Computed values

Task: estimate the r2SCAN meta-GGA result for tetragonal Sr3Fe2O4Br2 [I4/mmm, tetragonal].
Answer: net spin moment 0.70 Bohr magnetons per atom